First-principles data

crystal & case & functional & remark & initial-state ΔBE(In 1s) vs. the In mean in the defect-free film [eV] & initial-state In 1s core-level shift (CLS) from the same atom's binding energy in the pristine structure [eV] \\
\hline
non-crystalline InGaZnO$_4$ & In atom (bonded to 5 O; 3.65 Å from the defect) at interstitial H (charge +1; as a hydroxyl; nearest metals In at 2.6 Å, Ga at 2.7 Å, Zn at 2.7 Å, Zn at 2.8 Å and Ga at 3.0 Å) & r2SCAN & not checked against measurements; a learned potential made the glass; without the cell's charged background, about 0.2 eV higher per unit of positive charge; with the core hole its sign may differ & -0.01 & 0.06 \\